Computed values

## diamond cubic Si (Fd-3m), substitutional palladium impurity (Pd(Si)), charge +1, spin 1/2, about C3v symmetry, nucleus: Si with 4 Si at 2.34 to 2.37 Å, 6.1 Å from the atom with the most spin, mean of 3 alike
DFT-HSE06 results
remark: the isotropic part lacks core polarization
isotropic ²⁹Si hyperfine coupling a: -17.4 MHz
axial ²⁹Si hyperfine coupling b (A∥ = a + 2b): -4.34 MHz